Computed values

[LAK on r²SCAN geometries] low-density a-InGaZnO₄ (ρ = 5.24 g/cm³), In atom (bonded to 6 O; 2.68 Å from the defect) at interstitial H (charge +1; as a hydroxyl; nearest metals In at 2.6 Å, In at 2.7 Å, In at 2.7 Å, Zn at 2.7 Å and Zn at 3.6 Å) (remark: such values missed their lab check, which had only other elements; a learned potential made the glass): QCC C_Q for In-115 = -48 MHz
[r2SCAN meta-GGA] a-In–Ga–Zn–O with cation ratio In:Ga:Zn = 4:1:1, In atom (bonded to 5 O; 2.44 Å from the defect) at interstitial H (charge -1; as a hydroxyl; nearest metals In at 2.4 Å, In at 2.4 Å, In at 2.5 Å, In at 2.9 Å and Ga at 3.0 Å) (remark: such values missed their lab check, which had only other elements; a learned potential made the glass; metals trap two of the electrons, and in HSE06 such forms are almost never as stable as charge +1; includes a lasting rearrangement of the glass): QCC C_Q for In-115 = -253 MHz, electric field gradient asymmetry parameter = 0.54
[LAK on r²SCAN geometries] amorphous In-Ga-Zn oxide (In:Ga:Zn = 10:1:1), In atom (bonded to 6 O; 3.56 Å from the defect) at an O vacancy (charge +2; the missing O was bonded to 3 In and 1 Zn; nearest metals Zn at 2.1 Å, In at 2.2 Å, In at 2.3 Å, In at 2.3 Å and Ga at 3.4 Å) (remark: such values missed their lab check, which had only other elements; a learned potential made the glass): QCC C_Q for In-115 = 130 MHz
[LAK on r²SCAN geometries] a-In–Ga–Zn–O with cation ratio In:Ga:Zn = 4:2:3, In atom (bonded to 5 O; to 4 O without the defect; 2.53 Å from the defect) at interstitial H (charge +1; as a hydroxyl; nearest metals Zn at 2.4 Å, In at 2.5 Å, Zn at 2.6 Å, In at 2.7 Å and Ga at 3.0 Å) (remark: such values missed their lab check, which had only other elements; a learned potential made the glass): QCC C_Q for In-115 = 305 MHz